Compound & Symmetry & System & Theory & Remark & Result \\
\hline
Sr$_{14}$CaMg & #123 & neutral Mg on the Sr site (MgSr) (site 3 of 5), 32 atoms per supercell, pure elements as reference & PET-OMat-S (machine-learned potential) & - & defect formation energy 0.09 eV \\
Hf$_{3}$WC$_{4}$ & #12 & (010) surface, slab thickness = 8.0 Å & HISS & - & theoretical band gap 0.00 eV \\
AgCu$_{2}$ & #139 & (110) surface, slab thickness = 9.6 Å & mBEEF & - & density of states within about 0.2 eV of the Fermi level 0.253 states/eV per atom \\
In4S2Se3Te & - & sheet & HSE06 & doubtful & electron affinity 5.35 eV \\
K$_{2}$PtSe$_{2}$ & #12 & - & HSE06 & - & theoretical band gap 1.99 eV \\
Sr$_{2}$Ag$_{6}$In & #164 & (11-20) surface, slab thickness = 12.3 Å & r2SCAN & - & work function 3.72 eV \\
Nb$_{5}$Mo$_{3}$ & #123 & neutral C interstitial defect (C$_\text{i}$), supercell size: 32 atoms & PBEsol & - & density of states within about 0.4 eV of the Fermi level 0.783 states/eV per atom \\
Li$_{2}$Al$_{2}$SeTe$_{3}$ & #5 & - & r2SCAN & - & mean electron mass 0.37 electron masses \\